Q: What does CCSD(T)//ωB97X-D3(BJ) give for the gas-phase dissociative ionization e⁻ + AsCl2(NEt2) → AsCl2⁺ + NEt2 + 2 e⁻ (remark: not checked against measurements)?
A: The thermochemical threshold at 0 K is 11.24 eV.

Q: What does r²SCAN-D4//ωB97X-D3(BJ) give for the gas-phase ion-pair formation e⁻ + LaCl2(OSiMe3) → LaCl2⁺ + OSiMe3⁻ + e⁻ (remark: not checked against measurements)?
A: The thermochemical threshold at 0 K is 8.67 eV.

Task: estimate the PBE0-D3(BJ)//ωB97X-D3(BJ) result for dissociative electron attachment to gas-phase HfCl3(NH3) giving HfCl2(NH3)⁻ (a weakly bound complex of fragments) + Cl (remark: not checked against measurements).
Answer: thermochemical threshold at 0 K 4.76 eV

Q: What does ωB97M-V//ωB97X-D3(BJ) give for the gas-phase ion-pair formation e⁻ + NbO(OH)(OiPr)2 → Nb(OH)(OiPr)2⁺ + O⁻ + e⁻ (remark: not checked against measurements)?
A: The thermochemical threshold at 0 K is 11.85 eV.

Task: estimate the CCSD(T)//ωB97X-D3(BJ) result for the gas-phase ion-pair formation e⁻ + GeH3(OSiMe3) → GeH2(OSiMe3)⁺ + H⁻ + e⁻ (remark: not checked against measurements).
Answer: thermochemical threshold at 0 K 9.86 eV

Task: estimate the PBE0-D3(BJ)//ωB97X-D3(BJ) result for the gas-phase dissociative ionization e⁻ + V(NMe2)4 → V(NMe2)3 + NMe2⁺ (rearranged) + 2 e⁻ (remark: not checked against measurements).
Answer: thermochemical threshold at 0 K 8.77 eV

Q: What does PBE0-D3(BJ)//ωB97X-D3(BJ) give for the gas-phase dissociative ionization e⁻ + W(C2Me2)(CO)5 → W(CO)5 + MeC≡CMe⁺ + 2 e⁻ (C2Me2: 2-butyne) (remark: not checked against measurements)?
A: The thermochemical threshold at 0 K is 10.49 eV.

Q: What does PBE0-D3(BJ)//ωB97X-D3(BJ) give for the gas-phase dissociative electron attachment e⁻ + TeH(OtBu) → Te(OtBu)⁻ + H (remark: not checked against measurements)?
A: The thermochemical threshold at 0 K is 0.75 eV.

Task: estimate the ωB97M-V//ωB97X-D3(BJ) result for the gas-phase dissociative electron attachment e⁻ + BMe2(tBu) → BMe(tBu) + CH3⁻ (remark: not checked against measurements).
Answer: thermochemical threshold at 0 K 4.43 eV

Q: What does ωB97M-V//ωB97X-D3(BJ) give for the gas-phase dissociative electron attachment e⁻ + Fe(cod) → Fe⁻ + cod (cod: 1,5-cyclooctadiene) (remark: not checked against measurements; spin-contaminated)?
A: The thermochemical threshold at 0 K is 0.54 eV.

Task: estimate the CCSD(T)//ωB97X-D3(BJ) result for the gas-phase ion-pair formation e⁻ + ZnCpCl → ZnCp⁺ + Cl⁻ + e⁻ (remark: not checked against measurements).
Answer: thermochemical threshold at 0 K 8.37 eV

Task: estimate the PBE0-D3(BJ)//ωB97X-D3(BJ) result for the gas-phase dissociative electron attachment e⁻ + NbF4(NEtMe) → NbF3(NEtMe) + F⁻ (remark: not checked against measurements).
Answer: thermochemical threshold at 0 K 1.92 eV

Q: What does B2GP-PLYP-D3(BJ)//ωB97X-D3(BJ) give for the gas-phase dissociative ionization e⁻ + B(NH2)(NHtBu)2 → B(NH2)(NHtBu) + NHtBu⁺ (rearranged) + 2 e⁻ (remark: not checked against measurements)?
A: The thermochemical threshold at 0 K is 9.82 eV.

Q: What does ωB97M-V//ωB97X-D3(BJ) give for the gas-phase dissociative ionization e⁻ + Ge(dmae)2 → Ge(dmae) + dmae⁺ (rearranged) + 2 e⁻ (dmae: 2-dimethylaminoethoxo) (remark: not checked against measurements)?
A: The thermochemical threshold at 0 K is 8.83 eV.

Q: What does PBE0-D3(BJ)//ωB97X-D3(BJ) give for the gas-phase dissociative ionization e⁻ + CrO2(NEtMe)2 → CrO(NEtMe)2⁺ + O + 2 e⁻ (remark: not checked against measurements; the double hybrid and the other functionals disagree)?
A: The thermochemical threshold at 0 K is 11.62 eV.

Task: estimate the r²SCAN-D4//ωB97X-D3(BJ) result for the gas-phase ion-pair formation e⁻ + Fe(OAc)3 → Fe(OAc)2⁺ + OAc⁻ + e⁻ (remark: not checked against measurements).
Answer: thermochemical threshold at 0 K 7.78 eV

Q: What does B2GP-PLYP-D3(BJ)//ωB97X-D3(BJ) give for the gas-phase dissociative ionization e⁻ + Ta(NtBu)(NMe2)2 → Ta(NtBu)(NMe2) + NMe2⁺ (rearranged) + 2 e⁻ (remark: not checked against measurements)?
A: The thermochemical threshold at 0 K is 9.69 eV.

Q: What does ωB97M-V//ωB97X-D3(BJ) give for the gas-phase dissociative ionization e⁻ + NiF(iPr-amd) → Ni(iPr-amd) + F⁺ + 2 e⁻ (iPr-amd: N,N'-diisopropylacetamidinato) (remark: not checked against measurements)?
A: The thermochemical threshold at 0 K is 22.46 eV.

Q: What does r²SCAN-D4//ωB97X-D3(BJ) give for the gas-phase ion-pair formation e⁻ + PdMe2(PMe3) → PdMe(PMe3)⁺ + CH3⁻ + e⁻ (remark: not checked against measurements)?
A: The thermochemical threshold at 0 K is 7.81 eV.

Task: estimate the PBE0-D3(BJ)//ωB97X-D3(BJ) result for the gas-phase dissociative electron attachment e⁻ + As(NHMe)3 → As(NHMe)2⁻ + NHMe (remark: not checked against measurements).
Answer: thermochemical threshold at 0 K 1.91 eV

Task: estimate the r²SCAN-D4//ωB97X-D3(BJ) result for the gas-phase dissociative ionization e⁻ + Mg(NH2)(NHtBu) → Mg(NHtBu)⁺ (rearranged) + NH2 + 2 e⁻ (remark: not checked against measurements).
Answer: thermochemical threshold at 0 K 10.01 eV

Q: What does r²SCAN-D4//ωB97X-D3(BJ) give for the gas-phase dissociative electron attachment e⁻ + TeCl(NiPr2) → Te(NiPr2)⁻ + Cl (remark: not checked against measurements)?
A: The thermochemical threshold at 0 K is 1.33 eV.

Q: What does ωB97M-V//ωB97X-D3(BJ) give for the gas-phase dissociative ionization e⁻ + NbF5(NMe3) → NbF4(NMe3)⁺ + F + 2 e⁻ (remark: not checked against measurements)?
A: The thermochemical threshold at 0 K is 12.23 eV.

Q: What does CCSD(T)//ωB97X-D3(BJ) give for the gas-phase dissociative ionization e⁻ + TeMe(SMe) → TeMe + SMe⁺ (rearranged) + 2 e⁻ (remark: not checked against measurements)?
A: The thermochemical threshold at 0 K is 9.99 eV.